Calculations on R-Nb2O5 (010) (7.6-Å-thick slab) with PBEsol yield an ionization energy of 6.5 eV. When Nb2O5 (phase not stated) is measured, the ionisation energy is 7.79 eV.
Calculations on CuLaSrTe3 (010) (space group P21/m, no. 11) (6.6-Å-thick slab) with r2SCAN yield an ionization energy of 4.4 eV.
With vdW-DF-C09, we obtain for WLi2O4-IV (100) (space group C2/c, no. 15) (9.8-Å-thick slab) an ionization energy of 5.8 eV.
Calculations on Al4GaPAs4 (100) (space group Imm2, no. 44) (8.0-Å-thick slab) with r2SCAN yield an ionization energy of 5.6 eV.
With r²SCAN+SOC, we obtain for TiZrTe3 (010) (space group P21/m, no. 11) (7.6-Å-thick slab) an ionization energy of 4.7 eV.
Calculations on NiRuTa2Si2 (11-20) (space group R3m, no. 160) (8.1-Å-thick slab) with HSE06 yield an ionization energy of 4.4 eV.
Calculations on the (110) surface of In3P2Sb (space group Cmc21) (4.2 Å film) with r2SCAN yield an ionization energy of 5.6 eV.
Calculations on the (110) surface of Pb5S4Se (space group I4/m) (13.3 Å film) with r2SCAN yield an ionization energy of 4.7 eV.
Calculations on a nanosheet of SbSeCl (space group R-3m, no. 166) (5 ML) with TASK (remark: doubtful) yield an ionization energy of 6.5 eV.
With HSE03, we obtain for a (110) slab of SnSe (thickness t ≈ 8 Å) an ionization energy of 4.7 eV.
With HSEsol, we obtain for the (001) surface of Ba2GeO4 (space group I4/mmm) (6.5 Å film) an ionization energy of 3.9 eV.
With vdW-DF-cx, we obtain for a nanosheet of ReMo3TaS10 (space group Cm, no. 8) (number of layers: 1) an ionization energy of 5.3 eV.
Calculations on AlGa2In2N5 (100) (space group C2, no. 5) (3.7-Å-thick slab) with PBEsol yield an ionization energy of 5.2 eV.
With HSE06+D3, we obtain for a sheet of Sb2SeTe2 (space group P2/m) (2 layers) an ionization energy of 5.2 eV.
With r²SCAN+rVV10, we obtain for a sheet of PbMn2I6 (space group C2/m) (1 layer) an ionization energy of 6.1 eV.
Calculations on tetragonal WCoSr2O6 (100) (5.5-Å-thick slab) with r²SCAN+rVV10 (remark: not the ground state) yield an ionization energy of 5.0 eV.